Calculated properties

According to PBEsol (partly with r2SCAN force constants) + T-matrix and Boltzmann transport, a substitutional Zn impurity at the Al site in zinc-blende AlSb (q = -1, defect density 1×10²⁰ cm⁻³, without phonon-carrier scattering) (remark: the same calculation in r2SCAN missed its lab check on dopants that give free carriers; the defect's scattering is probably a little low) has a lattice thermal conductivity at room temperature with defect scattering from force-constant changes only of 37.5 W/m·K.